First-principles data

Formula  Case  Functional  Remark  Result
Mo(CO)6 on the bare molybdenum (110) surface  molecularly adsorbed at 0.89 per nm²  rev-vdW-DF2  partly dissociated, with a bond stretched by over 18%  nearest adsorbate Mo–surface Mo bond distance 2.70 angstrom
Mo(OH)Cl4/β-Mo2N(001) (mixed Mo/N termination)  -  rev-vdW-DF2  -  nearest-neighbour distance from adsorbate Mo to surface Mo 2.89 angstrom; minimum adsorbate–surface Cl–Mo distance 2.42 angstrom; minimum adsorbate–surface O–Mo distance 2.06 angstrom; longest Mo-Cl bond length in the adsorbate 2.46 angstrom; intramolecular Mo–O bond length of the adsorbed species 2.07 angstrom; intramolecular O–H bond length of the adsorbed species 0.98 angstrom